First-principles data

formula; theory; remark; hole barrier [eV]
a-Al2O3 with a largely disordered LuW overlayer, interfacial oxygen 7 nm⁻²; r²SCAN with HSE06 band edges; "a learned potential made the glass; doubtful"; 5.081